Computed values

[r2SCAN+rVV10] Cd3Tl2Br8 [R-3m, rhombohedral]: crystallographic density Dx = 5.32 g/cm3, decomposition energy ΔEd (compound minus competing phases) = 47 meV/atom, energy of cohesion = 2.57 eV atom⁻¹